Simulation summary

## orthorhombic LaCuAg$_3$Si$_2$ (space group Amm2, No. 38), under biaxial strain of +3% in the (001) plane
DFT (r2SCAN) results
distance from silver to the furthest atom in its first coordination sphere: 3.102 Å
(001) out-of-plane strain: -3.504 %

## Mg3CuO4 (space group Cmmm)
hybrid DFT (HSE06) results
largest atomic spin magnetic moment: 0.765 μB

## tetragonal Pt$_4$Co$_4$Ge (space group I4/mmm, No. 139)
DFT (PBEsol) results
volume per atom: 13.0 Å^3/atom

## BaTa4S6 (space group P4/mmm)
DFT (r2SCAN) results
enthalpy of formation: -1.19 eV per atom